Simulation summary

With MS-PBEl, we obtain for Cd3Se5TeZn3 [P3m1] (+1.6% biaxial strain parallel to (0001), zero out-of-plane strain) an electron band mass of 0.09 m₀.
With r2SCAN+D3(BJ), we obtain for C4Cl3CoO4Si [R3] an electron band mass of 6.62 m₀.
Calculations on MgSn3O4 [I4mm] with DFT (LDA) yield an electron band mass of 0.46 m₀.
With rVV10, we obtain for C18H14O2Se2 [P-1] (with the lattice vectors of C18H14O2S2) (remark: doubtful) an electron band mass of 1.12 m₀.